DFT results

Task: estimate the r2SCAN on r2SCAN+rVV10 geometries result for the reaction Se-Se + H2 → Se-H + H-Se of one molecule with one Se-Se bond in As₂Se₃ with an amorphous structure (typical single bond, r = 2.36 Å, attacked Se (1 Se, 1 As), leaving Se (1 Se, 1 As, 108° to the bond)) (remark: not checked against measurements; a learned potential made the glass).
Answer: energy of the pre-reaction complex relative to the gas-phase molecule and the bare glass 0.63 eV

Q: What does PBE0-D3(BJ) on r2SCAN+rVV10 geometries give for the reaction Si-CH3 + H2S → Si-SH + CH4 of one molecule with one Si-CH3 bond in amorphous porous organosilicate (SiCOH) with a 2:3 molar ratio of methyl groups to silicon (Si₂₇C₁₈O₄₅H₅₄ structural model) (one bond selected for low E_product, r = 1.84 Å, θ(Si–C–X) = 109°/111°/113°, nearest neighbors of attacked Si: 3 O and 1 C, of leaving C: 3 H and 1 Si) (remark: not checked against measurements; the glass is a bond-switching model)?
A: The energy of the pre-reaction complex relative to the gas-phase molecule and the bare glass is -0.39 eV.

Q: What does PBE0-D3(BJ) on r2SCAN+rVV10 geometries give for the reaction Si-O + H2S → Si-SH + H-O of one molecule with one Si-O bond in La₂Si₂O₇ with an amorphous structure (for one representative 1.66 Å Si–O bond, attacked Si coordinated by 4 O, leaving O by 2 Si, Si–O–Si angle 118°) (remark: not checked against measurements; a learned potential made the glass; other bonds change too; the search is unsure in glasses with a metal)?
A: The energy of the pre-reaction complex relative to the gas-phase molecule and the bare glass is 1.14 eV.

Task: estimate the rev-vdW-DF2 on r2SCAN+rVV10 geometries result for the reaction Se-Se + HCl → Se-Cl + H-Se of one molecule with one Se-Se bond in GeSe₂ with an amorphous structure (at one 2.34 Å bond picked for a low transition state and for a low product, with the attacked Se bonded to 1 Se and 1 Ge, and the leaving Se to 1 Se and 1 Ge at an angle of 101° to the bond) (remark: not checked against measurements; a learned potential made the glass; counted from a lower form of the glass).
Answer: energy of the pre-reaction complex relative to the gas-phase molecule and the bare glass -0.44 eV

Q: What does r2SCAN+rVV10 give for the reaction P-O + CH3OH → P-OCH3 + H-O of one molecule with one P-O bond in BPSG with an atomic ratio B:P:Si = 3:2:14 (modeled as Si₂₈B₆P₄O₇₅) (attack on P in one PO4 unit, breaking a representative 1.59 Å bond to the O that bridges 1 P and 1 Si at 129°) (remark: not checked against measurements; the glass is a bond-switching model)?
A: The energy of the pre-reaction complex relative to the gas-phase molecule and the bare glass is 0.02 eV.

Q: What does r2SCAN+rVV10 give for the reaction Hf-O + H2 → Hf-H + H-O of one molecule with one Hf-O bond in Hf₂Si₂O₅N₂ with an amorphous structure (one representative bond, d(Hf–O) = 2.33 Å, attacked Hf bound to 5 O + 2 N, leaving O to 1 Si + 2 Hf, angles to the bond at O = 87°, 108°) (remark: not checked against measurements; a learned potential made the glass; the search is unsure in glasses with a metal)?
A: The energy of the pre-reaction complex relative to the gas-phase molecule and the bare glass is 0.33 eV.

Q: What does rev-vdW-DF2 on r2SCAN+rVV10 geometries give for the reaction Si-H + HCl → Si-Cl + H2 of one molecule with one Si-H bond in silicon-rich a-SiN:H ([H] = 13 at.%, cell composition Si₅₂N₅₆H₁₆) (one typical site, r(Si–H) = 1.48 Å, CN of attacked Si = 1 H + 3 N, CN of leaving H = 1 Si) (remark: not checked against measurements; the glass is a bond-switching model)?
A: The energy of the pre-reaction complex relative to the gas-phase molecule and the bare glass is -0.43 eV.

Q: What does r2SCAN+rVV10 give for the reaction Hf-O + H2S → Hf-SH + H-O of one molecule with one Hf-O bond in amorphous HfSiO4 (at one 2.09 Å bond picked for a low transition state, with the attacked Hf bonded to 6 O, and the leaving O to 3 Hf at angles of 97° and 151° to the bond) (remark: not checked against measurements; a learned potential made the glass; the search is unsure in glasses with a metal)?
A: The energy of the pre-reaction complex relative to the gas-phase molecule and the bare glass is -1.07 eV.

Q: What does r2SCAN on r2SCAN+rVV10 geometries give for the reaction Si-N + CH3OH → Si-OCH3 + H-N of one molecule with one Si-N bond in Si₂N₂O with an amorphous structure (for one 1.73 Å bond between the attacked Si (bound to 1 O, 3 N) and the leaving N (bound to 3 Si, at 93° and 156° to the bond), selected for a low-energy transition state) (remark: not checked against measurements; a learned potential made the glass; other bonds change too)?
A: The energy of the pre-reaction complex relative to the gas-phase molecule and the bare glass is 0.39 eV.

Task: estimate the PBE0-D3(BJ) on r2SCAN+rVV10 geometries result for the reaction Ge-Ge + H2S → Ge-SH + H-Ge of one molecule with one Ge-Ge bond in amorphous GeSe (at one 2.6 Å bond picked for a low transition state, with the attacked Ge bonded to 2 Se and 1 Ge, and the leaving Ge to 2 Se and 2 Ge at angles of 103°, 110° and 127° to the bond) (remark: not checked against measurements; a learned potential made the glass; includes a lasting rearrangement of the glass).
Answer: energy of the pre-reaction complex relative to the gas-phase molecule and the bare glass 0.27 eV

Task: estimate the rev-vdW-DF2 on r2SCAN+rVV10 geometries result for the reaction C=C + HCl → C(Cl)-CH of one molecule with one C=C bond in hydrogenated amorphous carbon (a-C:H) with 36% H (modelled as C96H54) (at one 1.32 Å bond picked as typical, with the attacked C bonded to 3 C, and the double bond's other C to 1 H and 2 C at angles of 117° and 122° to the bond) (remark: not checked against measurements; the glass is a bond-switching model).
Answer: energy of the pre-reaction complex relative to the gas-phase molecule and the bare glass 1.12 eV

Task: estimate the rev-vdW-DF2 on r2SCAN+rVV10 geometries result for the reaction Si-O + CH3OH → Si-OCH3 + H-O of one molecule with one Si-O bond in amorphous SiO₂ with one OH group per six Si atoms (Si₃₆O₇₅H₆ model) (for one representative 1.64 Å Si–O bond, attacked Si coordinated by 4 O, leaving O by 2 Si, Si–O–Si angle 132°) (remark: not checked against measurements; the glass is a bond-switching model; includes a lasting rearrangement of the glass).
Answer: energy of the pre-reaction complex relative to the gas-phase molecule and the bare glass -0.37 eV